Task: estimate the SevenNet-0 (machine-learned potential) result for In2BiSe2S2 in Imma (remark: doubtful: the cell and its end members may not have kept one structure).
Answer: excess enthalpy over a mechanical mixture of Imma In2BiS4 and Imma In2BiSe4 7.680 meV per atom